DFT results

* Fe13Co3 (P4/mmm, No. 123), (001) plane strained biaxially by -3%: EAM (force field) atomic volume 11.4 A^3/atom